Simulation summary

According to r2SCAN+rVV10, an unsupported (210) nanosheet comprising 3 cationic layers of antipolar Pbca-HfO₂ (bare slab, Miller indices for a 10.0 × 5.2 × 5.0 Å cell) (remark: not checked against measurements; it may have no barrier to the lower form; only metastable; the k-mesh can miss a band edge) has an ionisation energy (face with the higher vacuum level) of 5.22 eV, an ionisation energy (face with the lower vacuum level) of 5.19 eV, an electron affinity (face with the higher vacuum level) of 1.91 eV, an electron affinity (face with the lower vacuum level) of 1.88 eV and a calculated band gap (counting any surface states) of 3.3 eV.
At the one-shot HSE06 on r2SCAN+rVV10 orbitals and geometries level, an m-Hf₀.₅Zr₀.₅O₂ (010) slab in vacuum (P21/c, 6 cation layers) (layered Hf/Zr ordering, 3 adsorbed H₂O per face, 27 Å² surface cell) (remark: not checked against measurements; some molecules are loosely bound and turn easily; sensitive to the arrangement of H; the k-mesh can miss a band edge) shows an ionisation energy (face with the higher vacuum level) of 6.61 eV, an ionisation energy (face with the lower vacuum level) of 6.54 eV, an electron affinity (face with the higher vacuum level) of 0.99 eV, an electron affinity (face with the lower vacuum level) of 0.92 eV and a calculated band gap (counting any surface states) of 5.6 eV.
At the HSE06 on r2SCAN+rVV10 geometries level, a slab model of the tetragonal ZrO₂ (001) surface (P42/nmc, free-standing, 6 cation layers) (indices w.r.t. 3.6×3.6×5.2 Å cell, 1×2 in-plane repeat, clean) (remark: this method missed its lab check; the k-mesh can miss a band edge) shows an ionisation energy (from the bulk band edge, mean of both faces) of 8.85 eV.